| crystal | symmetry | system | method | result |
|---|---|---|---|---|
| SbPO₄ | No. 11 | germanium substitutional on phosphorus (Ge_P), 1 out of 4 | PBE+D3(BJ) | computed max. energy gap near E_F 3.453 eV; computed E_LUMO − E_HOMO 0.000 eV |
| alpha-quartz BeF2 | P3121 | (0001) surface, 8.7 Å film | r²SCAN | ionization potential 10.17 eV |